ordered Mo0.25W0.75S3 (No. 75) was studied in r²SCAN+D3(BJ) (remark: doubtful: the cell and its end members may not have kept one structure), where its ΔH_mix relative to WS3 (P4/ncc) and MoS3 (P4/ncc) equals -0.099 meV/atom.